* CrAl2N3 [Pmmn]: MACE-MPA-0 (machine-learned potential) (remark: not the ground state) K0 173 GPa
* Ge1 O6 Si2 [C2, monoclinic], (010)-plane biaxial strain: +1.5%, cell clamped out of plane: DFT (PBE) me* 0.55 mₑ